First-principles data

With dielectric-dependent range-separated hybrid r²SCAN, we obtain for vanadium on W's site beside an adatom of H in free-standing monolayer 2H-WSe2 a most stable charge with Fermi level in mid gap of 0.00 e, a highest stable charge of 0.00 e and a lowest stable charge of -1 e.